Crystal; Symmetry; Functional; Remark; Energy of mixing from AgAuS and AgAuSe in the P21/m structure [meV/atom]
Ag4Au4SSe3; Cm; PBEsol; doubtful: the cell and its end members may not have kept one structure; 3.233